Computed values

cyclo[CCHCHCHCHCH] adsorbed on Ni(111) / rev-vdW-DF2 / shortest C–Ni bond length between adsorbate and surface: 1.94 Å / longest C-C bond length in the adsorbate: 1.47 Å
CHOH on Al/Ni-terminated NiAl(110) / rev-vdW-DF2 / shortest C–Ni bond length between adsorbate and surface: 1.94 Å / shortest C–Al bond length between adsorbate and surface: 2.01 Å / shortest O–Al bond length between adsorbate and surface: 1.93 Å / adsorbate C–H bond length: 1.10 Å / adsorbate C–O bond length: 1.54 Å / adsorbate O–H bond length: 0.98 Å